r²SCAN run on cubic Si [No. 227], interstitial Mn at the perfect screw dislocation, Burgers vector 1/2⟨110⟩, line along ⟨110⟩, core structure: glide set, reconstructed with a double period, one defect per 15.4 Å of line finished: distance from Mn to its nearest atom (at the core, charge +1) = 2.48 Å, Löwdin charge of Mn (at the core, charge +1) = 0.97 e, Hirshfeld moment of Mn (at the core, charge +1) = 3.93 μB, distance of its best site from the core's centre (charge +1) = 1.0 Å, excess Voronoi volume of its best site in the clean core (charge +1) = 4.7 %
rev-vdW-DF2 run on *CH3CH(CH3)O → *CH3CH(CH2)O + *H on the Si/Ti-terminated Ti5Si3(0001) facet (remark: this method missed its lab check; the program warned about an electronic state; further bonds break past the saddle) finished: activation barrier from the adsorbed reactant = 1.00 eV
transition-state theory on RPBE with r2SCAN+rVV10's prefactor run on Si/Al(110) (single adatom) (remark: the same calculation in r2SCAN+rVV10 missed its lab check on barriers) finished: rate per path of hopping in the easiest direction (25 °C) = 1.2 s⁻¹, rate per path of hopping in the easiest direction (100 °C) = 410 s⁻¹, rate per path of hopping in the easiest direction (250 °C) = 310000 s⁻¹, rate per path of hopping in the easiest direction (400 °C) = 1.2e+07 s⁻¹
r2SCAN+rVV10 on rev-vdW-DF2 geometries run on pristine RuO2(110), ordered monolayer of the sulfonic acid C6H6O3S (R-SO3H → RSO3* + H*, R = phenyl, H* on a surface anion), 3.4 molecules per nm², 2 per cell (remark: this kind of calculation missed its lab check; r2SCAN+rVV10's magnetism here may be an artefact; such changes were mostly too negative; without spin, though the layer may be magnetic) finished: change in work function on coating = -0.73 eV
r²SCAN run on In-Zn-O in the amorphous phase (In:Zn at. ratio 1:2), In atom (neighbours O at 2.08, 2.09, 2.10, 2.14 and 2.28 Å; nearest metal Zn at 3.05 Å), defect-free, quenched sample 6 (remark: not checked against measurements; a learned potential made the glass) finished: initial-state In 1s binding-energy shift (relative to its element's mean in the defect-free film) = 0.09 eV
optB88-vdW//rev-vdW-DF2 run on *MoOBr4 → *MoBr4 + *O on Mo5Si3(110) (Si-terminated) (remark: this method puts whole depositions too far uphill) finished: reaction energy (each species adsorbed separately) = -0.41 eV
r²SCAN run on hexagonal Ru [No. 194], pair of substitutional titanium (replacing ruthenium) and interstitial oxygen atoms, 96-site supercell, 3.13 Å apart, sharing 2 host neighbours, O beside 4 Ru finished: shortest O-Ru distance = 1.87 Å
rev-vdW-DF2 run on a 3-atom Bi cluster on β-Si3N4(10-10) with 4.5 NH2 and 4.5 NH per nm², unreacted with the surface (remark: the same calculation in r2SCAN+rVV10 missed its lab check) finished: energy of the heaped or upright form less the flat-lying form = -0.11 eV
RPBE on r2SCAN geometries run on trigonal Ta2C [No. 164], vacancy-mediated Be diffusion, on Ta's site, paired with a vacancy of Ta (remark: not checked against measurements) finished: solute-vacancy binding energy (positive if they attract) = 1.01 eV
r2SCAN ΔSCF on r2SCAN+rVV10 geometries run on bare (100)-oriented copper surface, O atom (bonded to H and C, and to Cu of the surface; donating an H bond to O) of intact adsorbed acetylacetone (enol), coverage 0.99 per nm² (remark: its lab check passed, but had no case like this) finished: core-level O 1s binding energy (from the Fermi level, calibrated to one measured line) = 532.14 eV
r²SCAN run on amorphous phase of In-Ga-Zn-O with 1:3:6 cation stoichiometry, O atom (neighbours Ga at 1.82 Å (which has 3 O), Ga at 1.87 Å (4 O), Zn at 2.04 Å (4 O); 1.71 Å from the defect) at an O vacancy holding one H (charge 0; as H on metal; the missing O was bonded to 2 Ga and 1 Zn; nearest metals Ga at 1.7 Å, Zn at 2.0 Å, Ga at 2.3 Å, Zn at 3.2 Å and Ga at 3.3 Å) (remark: a learned potential made the glass; this form is never the stable one in HSE06) finished: net s spin on the atom (in its PAW sphere) = 0.003 electrons, net p spin on the atom (in its PAW sphere) = 0.059 electrons
GGA-PBEsol run on Ge at the Σ13 (510)[001] symmetric tilt grain boundary in bcc Mo, one solute atom per 0.76 nm² (remark: only its sign in r2SCAN was checked against measurements) finished: Rice-Wang change in the work of separation per solute atom (negative if embrittling) (solute at its most stable site on either fracture surface) = -1.32 eV
r2SCAN on r2SCAN+rVV10 geometries run on bare Ge(100) in the p(2×2) buckled-dimer reconstruction, reacted SF4 (split into F2S (on Ge) and 2 × F (on Ge)), coverage 0.78 per nm² (remark: other products may be lower) finished: shift of the vacuum level by the adsorbate (relative to the adsorbate-free surface) = 0.45 eV
HSE run on wurtzite AlN [P63mc], Be on Al's site next to Sc on Al's site, charge +1, spin 1, about C1 symmetry, nucleus: Sc with 4 N at 2.02 to 2.14 Å, part of the defect, 3.77 Å from the atom with the most spin (remark: transition-metal guests' couplings missed their lab check) finished: principal ⁴⁵Sc hyperfine value (smallest in size) = 22.8 MHz, principal ⁴⁵Sc hyperfine value (middle in size) = 23.7 MHz, principal ⁴⁵Sc hyperfine value (largest in size) = 64.2 MHz, core-polarization part of the isotropic ⁴⁵Sc hyperfine coupling = -4.34 MHz
ωB97M-V/C-PCM//B3LYP-D4 run on the aqueous cleavage of the Ga-O bond of Ga(OH)2(H2O)-OIn(OH)2(H2O) (a cluster model of an oxide of In, Ga, Zn or Sn, such as IGZO or ITO) by HF with H3O⁺, 3 further explicit waters, etchant at 1 mol/L, its parts already together, a path on which the metal first binds the new group (remark: this method missed its lab check; includes the metal's uptake of water; the metal may hold too few waters; forms with a further bridge, which can be much lower, were left out) finished: Gibbs energy of the reactant complex relative to the separated reactants (25 °C) = -129.9 kJ/mol, Gibbs energy of the first transition state relative to the separated reactants (Ga-F forms, 25 °C) = -100.6 kJ/mol, Gibbs energy of the intermediate relative to the separated reactants (with the bond whole and a new group other than water on the metal, 25 °C) = -138.7 kJ/mol, Gibbs energy of the second transition state relative to the separated reactants (Ga-O breaks, 25 °C) = -101.2 kJ/mol, Gibbs energy of the product complex relative to the separated reactants (25 °C) = -130.4 kJ/mol
ωB97X-D3(BJ) run on gas-phase formation of HfH2I2 and HI from HfHI3 and H2 by protonolysis finished: reaction entropy at 298 K and 1 bar = 37.4 J/(mol K), zero-point contribution to the reaction enthalpy = 1.4 kJ/mol
GGA-PBEsol run on aminated monoclinic HfO2(001) with 3.8 bridging NH2 and 3.8 bridging OH per nm², band of the symmetric N-H stretch of weakly hydrogen-bonded NH2 bonded to two Hf (2 modes per cell) at the reacting site after the step N-H* + HfCl4 → N-HfCl3* + HCl, 1.1 nm² cell (remark: not checked against measurements; the product may have lower forms; rough, from few k-points) finished: infrared intensity (per cell, summed over both in-plane directions) = 300 km/mol
harmonic transition-state theory on RPBE//rev-vdW-DF2 run on BH3* → BH2* + H* on Ir(211) precovered with 14.6 F/nm², 1.09 nm² cell (remark: the layer rearranges into a higher form than its reference, and a lower one may exist; the layer has a lower arrangement that the search missed; the barrier may be far too high, as the path may not begin at the reactant's lowest pose; the saddle has no imaginary mode on a rigid slab; the saddle is mainly another motion than the bond's breaking) finished: log10 of the forward rate constant in s⁻¹ (200 °C) = 10.4, log10 of the forward rate constant in s⁻¹ (300 °C) = 10.8, log10 of the forward rate constant in s⁻¹ (400 °C) = 11.2
HISS run on interstitial H near the interface of HfO2/SiO2 on Si(001) (model 2), 0.6 Å into the Si from interface 4, the lower (001) face of Si against SiO2, bonded to 1 O at charge +1, bonded to 1 Hf + 1 Si at charge -1 (remark: one site in one model; shallow levels aren't counted; its depth differs with its charge) finished: stable charge with the Fermi level at the VBM of Si = 1 e, stable charge with the Fermi level at the CBM of Si = -1 e
transition-state theory on RPBE//r2SCAN+rVV10 run on amorphous InGaZnO4 with a surface OH concentration of 6.9 per nm², reaction O-H* + Si2Cl6 → O-Si(SiCl3)Cl2* + HCl (first ligand exchange; SiCl3 = trichlorosilyl), 1.16 nm² cell (remark: r2SCAN+rVV10 missed its lab check on barriers; a barrierless path may exist; a higher saddle may lie on the way; a lower path may exist; one patch of a glass that a learned potential made) finished: log10 of the rate of crossing the barrier in s⁻¹ (from the gas at 1 Torr, per free site, 100 °C) = -12.3, log10 of the rate of crossing the barrier in s⁻¹ (from the gas at 1 Torr, per free site, 200 °C) = -9.9, log10 of the rate of crossing the barrier in s⁻¹ (from the gas at 1 Torr, per free site, 300 °C) = -8.2, log10 of the rate of crossing the barrier in s⁻¹ (from the gas at 1 Torr, per free site, 400 °C) = -7.1
HSE run on O vacancy near the interface of SiO2 on Si3N4 (model 2), 2.2 Å into the amorphous SiO2 from interface 1, at a site bonded to 2 Si (remark: one site in one model; this method missed its lab check) finished: isotropic Si-29 hyperfine coupling of the atom with the most spin (charge state +1) = -949.3 MHz
r²SCAN run on zircon-type HfSiO4, pair made of a Hf vacancy and a Ti dopant on a Hf site, charge -2, atom: O with 1 O at 1.49 Å, 1 Si at 1.71 Å and 1 Hf at 2.32 Å, 2.3 Å from the defect finished: Bader charge of O (ground state) = -0.86 e, change in the Bader charge of O (from the perfect crystal) = 0.62 e
RPBE on r2SCAN geometries run on Ag on Ni's site in amorphous Ni50Ta50, mean over sites (remark: not checked against measurements; a learned potential made the glass; only 2 sites gave a value) finished: substitution energy (against bulk Ag and bulk Ni) = 1.76 eV
HSE06 ΔSCF run on SiO2/4H-SiC(11-20), Si atom (bonded to 3 O at 1.61 to 1.67 Å and 1 Si at 2.37 Å; 1.1 Å from the defect's centre; 2.1 Å into the amorphous SiO2 from the interface) at an O vacancy (charge -2; 2.0 Å into the amorphous SiO2 from the interface) in a stack (remark: atoms' shifts narrowly missed their lab check; one small model of the interface; its carriers may lie in a trap of the stack's own; the defect has rebonded away from its first site; the frozen core made Si's shifts 12% too large in test molecules; includes this model's interface dipole; not converged with the cell's size) finished: core-level Si 2p binding-energy shift (relative to the mean line inside the 4H-SiC without the defect) = -0.73 eV
r²SCAN run on cubic ZrN [No. 225], decohesion between adjacent (110) planes, cut between atomic planes 1.62 Å apart, with Zr and N outermost on both sides (remark: r2SCAN probably overstates the clean faces' magnetism) finished: rigid separation energy (at a rigid opening of 1.4 Å) = 4.369 J/m², rigid separation energy (at a rigid opening of 1.9 Å) = 5.153 J/m², rigid separation energy (at a rigid opening of 2.6 Å) = 5.606 J/m², rigid separation energy (at a rigid opening of 3.6 Å) = 5.867 J/m², rigid separation energy (rigidly separated, far apart) = 6.004 J/m²
RPBE//rev-vdW-DF2 run on adsorbed Si2Cl6 on the silicon-terminated (111) surface of CoSi2 already bearing 3.6 CO per square nanometer, 1.12 nm² cell (remark: the same calculation in rev-vdW-DF2 missed its lab check on clean surfaces) finished: adsorption energy (negative if bound) = 0.38 eV, change in adsorption energy from the clean surface (positive if weaker) = 0.01 eV
ωB97M-V/C-PCM//B3LYP-D4 with no outer waters run on aqueous ligand substitution ([Cu(C2H3O2)2(H2O)3] + C2H3O2⁻ = [Cu(C2H3O2)3(H2O)2]⁻ + H2O), ligand, in any protonation state: acetate (remark: the same calculation in ωB97M-V/SMD missed its lab check) finished: log10 of the binding constant at 25 °C = 6.6
r2SCAN on r2SCAN+rVV10 geometries run on (101) face of alpha-cristobalite SiO2 carrying 4.9 hydroxyls per square nanometre as single silanols, C atom (in C10H10O3Y; bonded to H, 2 C and Y; C-C 1.41 to 1.42 Å, C-Y 2.61 Å; one of 7 alike) of the adsorbed product of the step O-Y(C5H5)2* + O3 → O-Y(C5H5)(C5H5O3)* (earlier: YCp3 binds at O-H and loses Cp as CpH), coverage 0.61 per nm² (remark: the product may have lower forms) finished: Bader charge of C (ground state) = -0.18 e, Bader charge of C (with the core hole, counting its charge) = -1.28 e, adsorbate's gain of Bader electrons with the core hole (which overstates the charge transfer) = 0.09, range of the initial-state C 1s shifts over the like atoms (highest less lowest) = 0.31 eV
HSE run on rutile GeO2 [P42/mnm], As on Ge's site next to Sb on Ge's site, in its lowest form at each charge (remark: the pair may not be bound; its two charges lie on unlike sites or axes; not checked against measurements) finished: transition level above valence band (+2/0) = 3.27 eV, pressure coefficient of the transition level's height above the valence band (+2/0) = 33 meV/GPa, pressure coefficient of the transition level's depth below the conduction band (+2/0) = 20 meV/GPa
HISS run on anatase (TiO2), Al dopant on a Ti site, net spin 1 μB at charge 0 and 0 μB at charge -1 (remark: the same atoms are lower as another defect; the host itself traps this carrier about as well; this method missed its lab check) finished: transition level above valence band (0/-1) = 1.35 eV, transition level below conduction band (0/-1) = 3.11 eV
r2SCAN on HSE06 geometries run on HfZrO4 [No. 7], pair made of a Si dopant on a Hf site and a C dopant on an O site, polar orthorhombic phase, Hf and Zr in alternate (001) planes, charge +1, spin 1/2, on the O site with 2 Hf and 1 Zr at a mean 2.11 Å, about C1 symmetry, nucleus: Zr with 7 O at 2.02 to 2.87 Å and 1 C at 2.45 Å, 2.45 Å from the atom with the most spin (remark: the sign means little, as η is near 1) finished: quadrupole coupling eQVzz/h of ⁹¹Zr = 31.3 MHz
RPBE//rev-vdW-DF2 run on reaction Ni(PF3)* → Ni* + PF3* on Ni/Si-terminated NiSi(010) (axes b < a < c) (remark: the surface itself rearranges; no saddle, as the path falls straight to the products; the top lies below the separated reactants or products) finished: energy of the proposed path's top above the adsorbed reactant = 0.38 eV